Calculated properties

- O vacancy with added H near the amorphous Al₂O₃/amorphous SiO₂ interface, distance from interface 1 into the amorphous SiO₂: 0.5 Å: TASK (remark: one site in one model; includes a wider rearrangement of the stack; an unsure charge correction; the same calculation in HSE06 missed its lab check) trap energy ET − EV for the +1/-1 transition, with respect to the a-Al₂O₃ valence band 3.83 eV